Computed values

- reduced-density amorphous InGaZnO4 (ρ = 4.75 g cm⁻³), O atom (bonded to 2 In and 2 Zn; 2.66 Å from the defect) at an O vacancy (charge +2; the missing O was bonded to 3 In and 1 Ga; nearest metals In at 2.0 Å, Ga at 2.2 Å, In at 2.4 Å, In at 2.8 Å and Zn at 3.5 Å): HSE06 on r²SCAN geometries (remark: such values missed their lab check; a learned potential made the glass) quadrupole coupling C_Q of ¹⁷O -4.18 MHz